| formula | symmetry | functional | result |
|---|---|---|---|
| TiCu$_{4}$Sn | F$\bar{4}$3m, no. 216 | DFT-r2SCAN | plasma frequency 2.19 eV; square root of the mean-square Fermi velocity 2.53 ×10⁵ m/s; electrical resistivity times electron MFP 36.9 ×10⁻¹⁶ Ω m²; current spin polarisation P -15 % |
| NbW2Se4S2 | R3m | r2SCAN+rVV10 | plasma frequency 1.28 eV; square root of the mean-square Fermi velocity 1.99 ×10⁵ m/s; electrical resistivity times electron MFP 72.4 ×10⁻¹⁶ Ω m²; ω$_{p}$,min 0.45 eV; largest principal value of ω$_{p}$ 1.53 eV; best-axis ρλ 50.1 ×10⁻¹⁶ Ω m² |